First-principles data

PBEsol run on monoclinic Ti₂PdNiSi₄ (Pm, #6), pressurized to 4.5 GPa finished: volume = 13.4 Å³/atom